Calculated properties

| formula | symmetry | case | theory | result |
|---|---|---|---|---|
| Hf₄Ir₂Pd₂Sn₂SbAs | R3m, No. 160 | - | r2SCAN | volume 20.5 Å³/atom |
| LiNbSeS | Pnma | - | r²SCAN+rVV10 | computed band gap 0.76 eV |
| GaAl2P3 | Cc | (33-1) surface | r2SCAN | surface energy 1.00 J/m2 |
| silver titanium ruthenium oxide (AgTiRuO₆) | Cmmm, No. 65 | (131) slab | r2SCAN | work function 6.40 eV |
| scandium gallium aluminum telluride (Sc₂GaAlTe₆) | P2₁/m, No. 11 | - | r2SCAN | energy of formation -0.98 eV/atom |
| CsKZnPH | Cmc2₁, No. 36 | - | r2SCAN | density 3.39 g/cm³; energy above competing phases 47 meV/atom; cohesive energy 2.18 eV/atom |
| Sr₃Ca₃RhPd₂ intermetallic | Pnma, No. 62 | - | r2SCAN | density 4.44 g/cm³; energy above competing phases 18 meV/atom; cohesive energy 3.23 eV/atom; states at Fermi level 0.37 per eV per atom |
| magnesium tin selenide (Mg₂₆SnSe₂₇) | F-43m, No. 216 | - | HSEsol | volume 26.3 Å³/atom |